First-principles data

Formula  Symmetry  System  experimental value  Theory  Remark  Result
CaSiS3  Pm-3m  -  -  WC  -  Poisson's ratio (Hill average) 0.276; longitudinal speed of sound in a polycrystal 6.819 km/s; transverse speed of sound in a polycrystal 3.796 km/s; elastic Debye temperature 470.8 K
tetragonal FeCo2Ga  P4/mmm, #123  -  -  PBEsol  -  Poisson's ratio (Hill average) 0.319; longitudinal speed of sound in a polycrystal 6.009 km/s; transverse speed of sound in a polycrystal 3.098 km/s; elastic Debye temperature 461.2 K
cubic In2Pd6B  Fm-3m, #225  -  -  PBEsol  -  Poisson's ratio (Hill average) 0.397; longitudinal speed of sound in a polycrystal 4.554 km/s; transverse speed of sound in a polycrystal 1.885 km/s; elastic Debye temperature 258.5 K
cubic RbKZnTe  F-43m, #216  -  -  r2SCAN  -  Poisson's ratio (Hill average) 0.260; longitudinal speed of sound in a polycrystal 2.753 km/s; transverse speed of sound in a polycrystal 1.567 km/s; elastic Debye temperature 155.2 K
antifluorite rubidium oxide  -  -  -  HSE06  -  Poisson's ratio (Hill average) 0.344; longitudinal speed of sound in a polycrystal 3.119 km/s; transverse speed of sound in a polycrystal 1.522 km/s; elastic Debye temperature 172.0 K
tetragonal Co2VSi2  I4/mmm, #139  -  -  r2SCAN  -  Poisson's ratio (Hill average) 0.314; longitudinal speed of sound in a polycrystal 7.209 km/s; transverse speed of sound in a polycrystal 3.757 km/s; elastic Debye temperature 544.9 K
cubic TiBi  P2_13, #198  -  -  HSE12  -  Poisson's ratio (Hill average) 0.334; longitudinal speed of sound in a polycrystal 3.907 km/s; transverse speed of sound in a polycrystal 1.952 km/s; elastic Debye temperature 236.4 K
cubic TiIrCu4  F-43m, #216  -  -  PBEsol  -  Poisson's ratio (Hill average) 0.341; longitudinal speed of sound in a polycrystal 5.223 km/s; transverse speed of sound in a polycrystal 2.569 km/s; elastic Debye temperature 372.2 K
L12 HfPt3  Pm-3m  -  -  vdW-DF-cx  -  Poisson's ratio (Hill average) 0.293; longitudinal speed of sound in a polycrystal 4.570 km/s; transverse speed of sound in a polycrystal 2.471 km/s; elastic Debye temperature 326.1 K
rhombohedral RbFeF6  R-3m, #166  same cell size and shape as RbRuF6  -  r2SCAN  doubtful: two programs disagree under PBEsol  Poisson's ratio (Hill average) 0.287; longitudinal speed of sound in a polycrystal 2.514 km/s; transverse speed of sound in a polycrystal 1.374 km/s; elastic Debye temperature 181.0 K
cubic Nb4Mn4Ni4Zn3Ga  P-43m, #215  -  -  PBEsol  -  Poisson's ratio (Hill average) 0.373; longitudinal speed of sound in a polycrystal 5.652 km/s; transverse speed of sound in a polycrystal 2.541 km/s; elastic Debye temperature 364.6 K
TiPd7  Fm-3m  at 3 GPa  -  r2SCAN  -  Poisson's ratio (Hill average) 0.349; longitudinal speed of sound in a polycrystal 5.177 km/s; transverse speed of sound in a polycrystal 2.494 km/s; elastic Debye temperature 340.7 K
cubic NbRu2Al  Fm-3m, #225  -  -  PBEsol  -  Poisson's ratio (Hill average) 0.284; longitudinal speed of sound in a polycrystal 6.686 km/s; transverse speed of sound in a polycrystal 3.670 km/s; elastic Debye temperature 501.1 K
tetragonal carbon disulfide  P4_2/mnm, #136  -  -  rVV10  doubtful: two programs disagree under rVV10  Poisson's ratio (Hill average) 0.391
VNiSi  P-62m  -  -  PBEsol  not the ground state  Poisson's ratio (Hill average) 0.266; longitudinal speed of sound in a polycrystal 7.562 km/s; transverse speed of sound in a polycrystal 4.273 km/s; elastic Debye temperature 619.9 K
Ni  Fm-3m  -  Poisson's ratio = 0.31 (293 K), longitudinal speed of sound = 5.6 km/s (isotropic)  PBEsol  doubtful  Poisson's ratio (Hill average) 0.298; longitudinal speed of sound in a polycrystal 6.258 km/s